W₂TiSi₂C₅ (R3m, #160), +3% uniaxial strain parallel to [0001]; optB86b-vdW; computed bandgap: 0.0 eV
BaSnF4 (P4/mmm); HSE; computed smallest direct gap: 5.392 eV; hole effective mass (harmonic mean over directions): 1.752 m_0
half-Heusler HfIrSb; HSE; computed bandgap: 1.8 eV
Na₂ScAsS₄ (P2/m, #10); r2SCAN+D3(BJ)-ATM; hole effective mass (harmonic mean over directions): 0.444 m_0
TlAs (P4/nmm, #129); r2SCAN+rVV10 (remark: doubtful); N(E) within ~0.2 eV of E_F: 0.415 states/eV per atom
SrSn₃Se₄ (Cmmm, #65); HSE; computed bandgap: 0.2 eV
TiSnPtS₆ (R3, #146), at 4 gigapascals; LDA; V/N: 18 Å³/atom
VAu4 (C2/m); r²SCAN; V/N: 17 Å³/atom
Al₂AsSb (R3m, #160), +1% [112̄0] uniaxial strain, lateral dimensions fixed; MGGAC; computed bandgap: 1.6 eV
PbO₂ (I4/m, #87), -4.5% uniaxial strain parallel to [110]; DSH+SOC; computed smallest direct gap: 2.469 eV
BeCdO₂ (I4̄2d, #122), at 6 gigapascals; GLLB-SC; computed bandgap: 3.1 eV
SrCa₃Ge₄ (Cm, #8), +2% [100] uniaxial strain, lateral dimensions fixed; r²SCAN; N(E) within ~0.2 eV of E_F: 0.348 states/eV per atom; E_strain: 3.155 meV atom⁻¹; σ (uniaxial, tension positive): 1.885 GPa
Mg₃AuGa₃Ge₂ (P6̄2m, #189); MACE-MPA-0 (machine-learned potential); G_VRH: 17.42 GPa; VRH Young's modulus: 47.49 GPa; stiffness matrix element C11: 80.01 GPa; stiffness matrix element C12: 49.54 GPa; stiffness matrix element C13: 43.76 GPa; stiffness matrix element C33: 87.31 GPa
Sc₄S₃O₃ (C2, #5); PET-OMat-S (machine-learned potential) (remark: without LO-TO splitting); highest phonon wavenumber at q = 0 (without LO–TO splitting): 567 1/cm
Au₆In (C2/m, #12); HISS; N(E) within ~0.4 eV of E_F: 0.237 states/eV per atom
ZnAl₂O₄ spinel, -0.75% uniaxial strain parallel to [111]; r²SCAN; E_strain: 0.602 meV atom⁻¹; σ (uniaxial, tension positive): -2.723 GPa